DFT results

* amorphous Ga9Se91: r2SCAN meta-GGA static dielectric constant 9.471
* amorphous Si0.61Bi0.26Ga0.13O1.805: r2SCAN meta-GGA (remark: a learned potential made the glass) static dielectric constant 9.053
* amorphous Sb36Se64: r2SCAN meta-GGA static dielectric constant 20.784
* amorphous Sb21Se65Te14: r2SCAN meta-GGA static dielectric constant 17.800
* amorphous Bi0.54La0.26Hf0.2O1.6: r2SCAN meta-GGA (remark: a learned potential made the glass) static dielectric constant 23.743
* amorphous Sb18Se51Te31: r2SCAN meta-GGA static dielectric constant 21.510
* amorphous Ge5Se58Te37: r2SCAN meta-GGA static dielectric constant 15.961
* amorphous Bi0.59La0.41O1.5: r2SCAN meta-GGA (remark: a learned potential made the glass) static dielectric constant 23.707